Computed values

According to r2SCAN, Mn4Pt5 (I4/mmm) (remark: not the ground state) has a net spin moment of 2.0 μB/atom. At the PBEsol level, Hg4ZnSe4Te (Imm2) (+2% (001) biaxial strain) shows an E_strain of 2.979 meV per atom and a ⟨σ∥⟩ (tension positive) of 0.836 GPa. At the r2SCAN level, TiMo (C2/m) shows a density of electronic states g(E) within roughly 0.2 eV on either side of the Fermi level of 1.210 states/eV per atom, a Hill-averaged shear modulus GH of 43.15 GPa, a Young's modulus (Voigt–Reuss–Hill average) of 119.6 GPa, a VRH Poisson's ratio of 0.386, a longitudinal sound velocity vl (polycrystalline) of 5.574 km/s and a polycrystalline shear wave velocity of 2.400 km/s. According to AM05, Mg2PbHg4Te7 (R3m) (on the lattice of Mg2CdHg4Te7) has a calculated band gap Eg of 0.4 eV. At the r2SCAN level, Pb3Ge6C (R3m) (in the unit cell of Sn3Ge6C) shows a density of electronic states g(E) within roughly 0.2 eV on either side of the Fermi level of 0.289 states/eV per atom. According to HSE06, Cd4MgHgSe4Te2 (Pmm2) (under 3 GPa pressure) has a calculated band gap Eg of 1.3 eV. At the HSE06 level, ZrMo2O8 (P-3m1) (under 4.5 GPa pressure) shows a calculated direct band gap of 4.453 eV. At the r2SCAN level, Nb4ZnC2As (P-6m2) (+0.75% biaxial strain in the (0001) plane) shows a density of electronic states g(E) within roughly 0.2 eV on either side of the Fermi level of 0.335 states/eV per atom, an E_strain of 1.531 meV per atom and a ⟨σ∥⟩ (tension positive) of 2.374 GPa. According to SCAN, CuGePSe (R3m) has a density of electronic states g(E) within roughly 0.2 eV on either side of the Fermi level of 0.132 states/eV per atom. According to r2SCAN, Zn2InSb2 (I4/mmm) has a density of electronic states g(E) within roughly 0.2 eV on either side of the Fermi level of 0.304 states/eV per atom. At the PBEsol level, CoIr4Fe3 (I4/mmm) (remark: doubtful) shows a density of electronic states g(E) within roughly 0.4 eV on either side of the Fermi level of 1.289 states/eV per atom and a spin polarisation near the Fermi level of 1.38 %. At the LDA level, VO (F-43m) (remark: not the ground state; doubtful: it includes the strain energy of another functional's geometry) shows an energy difference ΔE with respect to the R-3m phase of 212.7 meV per atom. According to PBEsol, Zr2SiC (P63/mmc) has a density of electronic states g(E) within roughly 0.2 eV on either side of the Fermi level of 0.345 states/eV per atom, a Hill-averaged shear modulus GH of 102.4 GPa, a Young's modulus (Voigt–Reuss–Hill average) of 253.9 GPa, a C11 of 277.9 GPa, a C12 of 88.62 GPa and a C13 of 111.0 GPa. At the PBEsol+DMFT level, CaFeOTe (P21/m) (-2% (001) biaxial strain) shows a largest paramagnetic-state d-shell local moment at long times of 3.759 μB and a maximum instantaneous local moment of a d shell of 3.795 μB. According to HSE06, PdIn (Pm-3m) has a density of electronic states g(E) within roughly 0.2 eV on either side of the Fermi level of 0.260 states/eV per atom, a mean carrier speed at the Fermi energy of 13.87 10⁵ m/s, a Hill-averaged shear modulus GH of 36.74 GPa, a Young's modulus (Voigt–Reuss–Hill average) of 100.6 GPa, a C11 of 153.5 GPa and a C12 of 115.1 GPa. According to r2SCAN, MgSn2ZnTe4 (Pmm2) has a formation enthalpy of -0.3 eV per atom. According to HSE06, Ga5Al3P8 (Amm2) has a calculated band gap Eg of 2.3 eV. According to PET-OMat-S (machine-learned potential), Pb2CaNAs (P4/mmm) has a bulk modulus K of 54 GPa. At the PBEsol+DMFT level, Ti2CoPt2CuAl2 (P-4m2) (under +1.5% shear between [001] and [100]) (remark: not the ground state) shows a largest paramagnetic-state d-shell local moment at long times of 1.316 μB and a maximum instantaneous local moment of a d shell of 1.690 μB. At the r2SCAN level, BaSrAgCuO4 (Pmmm) (+2.4% shear strain between [100] and [001]) shows a density of electronic states g(E) within roughly 0.2 eV on either side of the Fermi level of 0.159 states/eV per atom, an E_strain of 1.096 meV per atom and a shear stress of 0.979 GPa. At the vdW-DF2 level, Fe2PtAl3 (P4/mmm) (remark: doubtful: it includes the strain energy of another functional's geometry) shows a formation enthalpy of -0.4 eV per atom. At the r2SCAN+D3(BJ) level, CTe2 (Pbcn) (-1.6% (001) biaxial strain) shows a volume of 34 Å3/atom. At the rev-vdW-DF2 level, VW3S3Se5 (P3m1) shows a net spin moment of 0.1 μB/atom. According to PET-OMat-S (machine-learned potential), TiTa4Fe5 (P4/mmm) has a C44 of 62.93 GPa, a VRH Poisson's ratio of 0.354, a longitudinal sound velocity vl (polycrystalline) of 4.789 km/s, a polycrystalline shear wave velocity of 2.277 km/s and a ΘD (elastic) of 315.7 K.